Crystal	Space group	Theory	Result	experiment
PbS2Ta2	P-6m2, #187	r2SCAN+rVV10	density 9.97 g/cm³; cohesive energy 5.60 eV/atom; states at Fermi level 0.326 per eV per atom	-
Ag3VO4	R3m	r2SCAN+rVV10	density 6.72 g/cm³; energy above competing phases 86 meV/atom; cohesive energy 4.42 eV/atom	-
CsFeF3	C2/m	r2SCAN+U	density 4.88 g/cm³; energy above competing phases -14 meV/atom	-
MnRbSb	P4/nmm, #129	r2SCAN+rVV10	density 4.68 g/cm³; cohesive energy 2.89 eV/atom	-
BCaFeO4	Pm, #6	r2SCAN	density 3.62 g/cm³; energy above competing phases 54 meV/atom; cohesive energy 5.99 eV/atom	-
BaCo4LaP4	P4/mmm, #123	r2SCAN	density 6.23 g/cm³; energy above competing phases 6 meV/atom; cohesive energy 4.77 eV/atom; states at Fermi level 0.46 per eV per atom	-
ClIV	P2_13, #198	r2SCAN+U+rVV10	density 4.82 g/cm³	-
Tl2SbBr5	P21	PBE	density 4.64 g/cm³; energy above competing phases 18 meV/atom; cohesive energy 2.45 eV/atom	-
CsBiHf2O6	Pmc21	PBEsol	density 9.04 g/cm³	-
MnP2Ru3	Pmn2_1, #31	LDA	density 9.65 g/cm³; states at Fermi level 0.90 per eV per atom	-
Br2GeLa4S2Te	R3m, #160	r2SCAN+D4	density 5.03 g/cm³; energy above competing phases 47 meV/atom	-
CaRh2Si2	I4/mmm, #139	r2SCAN	density 6.04 g/cm³; energy above competing phases -119 meV/atom; cohesive energy 5.51 eV/atom; states at Fermi level 0.28 per eV per atom	-
B4LiN4	P-6m2, #187	PBE	density 2.22 g/cm³; energy above competing phases 165 meV/atom; cohesive energy 6.26 eV/atom; states at Fermi level 0.15 per eV per atom	-
SrPtGe3	I4mm	PBE	density 7.85 g/cm³; energy above competing phases -44 meV/atom; cohesive energy 4.29 eV/atom; states at Fermi level 0.32 per eV per atom	-
S2W	R3m, #160	PBE	density 6.25 g/cm³; energy above competing phases -833 meV/atom; cohesive energy 5.67 eV/atom	S2W (P63/mmc): density = 7.4 g/cm³, cohesive energy = 5.71 eV per atom (heats of formation)
Cs2Li2Se5Zn3	Cm, #8	r2SCAN	density 4.60 g/cm³; cohesive energy 2.93 eV/atom	-
Al7Ni3O24Yb6	C2/c, #15	r2SCAN+U	density 6.92 g/cm³; energy above competing phases 36 meV/atom	-
Cl6ScW	Fm-3m, #225	r2SCAN+rVV10	density 3.15 g/cm³; energy above competing phases 260 meV/atom; cohesive energy 4.08 eV/atom	-
AlNbO4	Cmc2_1, #36	r2SCAN	density 4.32 g/cm³; energy above competing phases 41 meV/atom; cohesive energy 6.61 eV/atom	-
Pd3Sb2Sn7	P3m1, #156	PBE	density 7.64 g/cm³; energy above competing phases 23 meV/atom; cohesive energy 3.49 eV/atom; states at Fermi level 0.45 per eV per atom	-
LiMn2O4	Imma	r2SCAN+U	density 4.26 g/cm³; energy above competing phases 3 meV/atom	LiMn2O4 (Fd-3m): density = 4.32 g/cm³
CrFe2NiO6	R3, #146	r2SCAN	density 5.47 g/cm³; energy above competing phases 57 meV/atom; cohesive energy 5.16 eV/atom; states at Fermi level 0.33 per eV per atom	-
PRuV	F-43m, #216	r2SCAN	density 6.88 g/cm³; cohesive energy 5.41 eV/atom	-
BiKLa4Se8	I-4, #82	r2SCAN	density 6.20 g/cm³; energy above competing phases 51 meV/atom; cohesive energy 4.68 eV/atom	-